Calculated properties

According to DFT-r2SCAN, AlCuNbRu (Pmmm, No. 47) (+1.6% biaxial strain parallel to (001)) has a D(E) averaged from about 0.2 eV below to about 0.2 eV above EF of 0.461 states/eV per atom, an average electron speed at the Fermi level of 5.344 10⁵ m/s, an E_strain of 9.295 meV per atom and a mean in-plane stress σ∥ (positive = tensile) of 6.390 GPa.
According to DFT-PBE, a two-dimensional crystal of zinc aluminum selenide has a softest optical mode frequency at q = 0 (negative if unstable) of 29.92 1/cm.
At the DFT-PBE level, WC-type molybdenum phosphide ((0001) in-plane biaxial strain of +3.6%, no out-of-plane cell relaxation) shows an average nearest-neighbor distance of 2.511 Å, a shortest P–X distance (X in the first shell) of 2.511 Å and a maximum distance from P to its first-shell neighbors of 2.511 Å.
At the PET-OMat-S (machine-learned potential) level, N7Nb6Ta (R-3, No. 148) shows a volume per atom of 11.1 Å3/atom.